DFT results

AgMg2InTe4 in I-42m
functional: mBJ
calculated TB-mBJ direct–fundamental bandgap difference ΔEg: 0.00 eV

Ba3TaAs3O in Pnma
functional: mBJ
calculated TB-mBJ direct–fundamental bandgap difference ΔEg: 0.03 eV

CuGeSiP3 in Cm
functional: mBJ
calculated TB-mBJ direct–fundamental bandgap difference ΔEg: 0.05 eV